Task: estimate the LDA result for cubic In6Zr [Fm-3m, cubic].
Answer: volume per atom 23.8 A^3/atom

Q: What does PBEsol give for hexagonal AlMo2N [P6_3/mmc, hexagonal] (using the Mo2CrN cell parameters)?
A: The DOS within ~0.2 eV of E_F is 0.900 states/eV per atom.

Task: estimate the r2SCAN result for CuSn2Sb3 [Cm] (+1% biaxial strain in the (001) plane, other dimensions held).
Answer: average nearest-neighbor distance 2.687 Å, shortest Cu–X distance (X in the first shell) 2.555 Å and maximum first-shell bond length around copper 2.582 Å

Task: estimate the r2SCAN result for monoclinic Al5NiTiW [P2, monoclinic].
Answer: ΔE_f -0.29 eV per atom

Task: estimate the PBEsol result for monoclinic Al4AsNP2 [Pm, monoclinic] (remark: doubtful: the result may have an error that comes from the set-up or the analysis).
Answer: mean first-shell distance ⟨R⟩ for the Al site 2.228 Å

Q: What does HISS give for FeCo2Ni [I-4m2] (remark: doubtful: the run may have ended in a false, metastable or unconverged electronic or spin state)?
A: The DOS within ~0.2 eV of E_F is 0.423 states/eV per atom, the spin polarization P close to the Fermi level is -56.65 % and the largest local magnetic moment (spin contribution) is 3.264 μ_B.

Q: What does r2SCAN give for triclinic Mo2W [P-1, triclinic] (pressurized to 15 GPa)?
A: The maximum first-shell bond length around molybdenum is 2.698 Å and the volumetric strain is -4.586 %.

Task: estimate the RPA@r2SCAN result for orthorhombic CuMgO2 [Cmme, orthorhombic].
Answer: ΔE_f -1.81 eV per atom

Task: estimate the MACE-MPA-0 (machine-learned potential) result for tetragonal Al4AuGa2La [P4/mmm, tetragonal] (remark: without LO-TO splitting).
Answer: highest-frequency Γ mode without LO–TO splitting 300 cm-1

Q: What does PBEsol give for trigonal C4SiTa2W [P3m1, trigonal]?
A: The DOS within ~0.2 eV of E_F is 0.485 states/eV per atom.

Q: What does r2SCAN give for monoclinic Al4As2GaInP4 [Cm, monoclinic] (+4.5% uniaxial deformation along [001], cell otherwise fixed)?
A: The average nearest-neighbor distance is 2.421 Å, the shortest Al–X distance (X in the first shell) is 2.371 Å and the maximum first-shell bond length around aluminum is 2.551 Å.

Q: What does PBEsol give for RaCrS2 [P4/nmm] (remark: without LO-TO splitting)?
A: The highest-frequency Γ mode without LO–TO splitting is 321 cm-1.